Calculated properties

rigid-ion Morse (force field) gives CaO (P63/mmc) an E − E_rocksalt of 170.9 meV atom⁻¹.